Computed values

WCrGa$_{8}$ (C2/m, No. 12) | GGA-PBE | mean distance from the Ga site to its first shell of neighbours 2.734 Å
GaAlO$_{3}$ (Cm, No. 8) | GGA-PBE | mean distance from the Ga site to its first shell of neighbours 1.952 Å
Ga$_{2}$Ge$_{2}$Se$_{2}$S$_{3}$ (P3m1, No. 156) | rev-vdW-DF2 (remark: doubtful: the result may have an error that comes from the set-up or the analysis) | mean distance from the Ga site to its first shell of neighbours 2.549 Å
Ga$_{6}$Se$_{7}$ (P2$_{1}$/m, No. 11) | GGA-PBE | mean distance from the Ga site to its first shell of neighbours 2.790 Å
Ga$_{2}$PSb (Cm, No. 8) | LDA | mean distance from the Ga site to its first shell of neighbours 2.605 Å
Ga$_{4}$N$_{2}$PAs (Pm, No. 6) | GGA-PBEsol | mean distance from the Ga site to its first shell of neighbours 2.104 Å
Ga$_{6}$PNAs$_{4}$ (Pmm2, No. 25) | GGA-PBEsol (remark: doubtful: the result may have an error that comes from the set-up or the analysis) | mean distance from the Ga site to its first shell of neighbours 2.313 Å
Ga$_{2}$B$_{2}$N$_{3}$P (Cm, No. 8) | GGA-PBE | mean distance from the Ga site to its first shell of neighbours 1.958 Å
monoclinic gallium(III) oxide | GGA-PBEsol | mean distance from the Ga site to its first shell of neighbours 1.942 Å
PbGa$_{9}$ (C2, No. 5) | GGA-PBEsol | mean distance from the Ga site to its first shell of neighbours 2.789 Å
Ga$_{4}$Se$_{3}$Te$_{3}$ (Pm, No. 6) | GGA-PBEsol | mean distance from the Ga site to its first shell of neighbours 2.853 Å